RbLiSnCl6 in P312, -0.8% biaxial strain in the (0001) plane | PET-OMat-S+D3(BJ) (machine-learned potential) (remark: without LO-TO splitting) | highest optical phonon frequency at Γ: 317 cm-1
CdBeGeS3O in P1, triclinic, -2% biaxial strain in the (010) plane | PBEsol | theoretical band gap: 1.83 eV